First-principles data

When an isolated P⁰–Ge⁰ atom pair (lowest electronic state found, relative to the separate atoms) is calculated with scalar-relativistic MP2 (remark: not checked against measurements), the interaction energy at a separation of 0.2 Å is 9094.8 eV, the interaction energy at a separation of 0.25 Å is 5680.3 eV, the interaction energy at a separation of 0.3 Å is 3682.5 eV, the interaction energy at a separation of 0.35 Å is 2481.6 eV, the interaction energy at a separation of 0.4 Å is 1743.1 eV and the interaction energy at a separation of 0.45 Å is 1271.2 eV.